DFT results

DFT-PBEsol predicts that V substituting for Mo in Chevrel-phase NpMo6Se8 in R-3 (1 in 12) has a cell parameter a of 9.215 Å, a unit-cell edge length c of 11.85 Å, a ⟨dNN⟩ (dopant site, 9-fold coordination) of 2.606 Å and a change in average atomic volume of -0.635 %.